DFT results

With r2SCAN, we obtain for tetragonal Zr2FeIn intermetallic (space group P4/mmm) a heat of formation of -0.2 eV per atom.

Calculations on hexagonal tantalum vanadium boride Ta2VB6 (space group P6/mmm) with r2SCAN yield a heat of formation of -0.7 eV per atom.

Calculations on tetragonal VPd5Au2 intermetallic (space group I4/mmm) with r2SCAN yield a heat of formation of -0.2 eV per atom.

Calculations on Zr3Au2Al (space group Fd-3m) with r2SCAN yield a heat of formation of -0.5 eV per atom.

With r2SCAN+rVV10, we obtain for (H3O)2C2O2N8 (space group C2/m) a heat of formation of -0.2 eV per atom.

With r2SCAN, we obtain for monoclinic Y4TeSeS2 (space group P2/m) a heat of formation of -2.0 eV per atom.

Calculations on ScRuIn3 (space group Pm-3m) with r2SCAN yield a heat of formation of -0.4 eV per atom.

With r2SCAN, we obtain for monoclinic Au4GeBi2 (space group P2_1/m) a heat of formation of 0.1 eV per atom.

With r2SCAN, we obtain for NiPtGa4 (space group P4/mmm) a heat of formation of -0.5 eV per atom.

With r2SCAN, we obtain for Zn3In4 (space group P6/mmm) a heat of formation of 0.1 eV per atom.

With r2SCAN, we obtain for monoclinic barium palladium gold antimonide Ba2Pd6AuSb (space group C2/m) a heat of formation of -0.6 eV per atom.

With r2SCAN, we obtain for hexagonal SrRh6Ge3Si (space group P-6m2) a heat of formation of -0.8 eV per atom.

With r2SCAN, we obtain for monoclinic hafnium palladium silicide Hf2PdSi2 (space group C2/m) a heat of formation of -0.9 eV per atom.

With r2SCAN, we obtain for hexagonal zirconium molybdenum antimonide Zr6MoSb2 (space group P-62m) a heat of formation of -0.5 eV per atom.

With r2SCAN, we obtain for tetragonal bismuth aluminum chromium oxide BiAlCrO6 (space group P4_2nm) a heat of formation of -1.9 eV per atom.

With r2SCAN, we obtain for monoclinic Na2ErSbS4 (space group P2/m) a heat of formation of -1.5 eV per atom.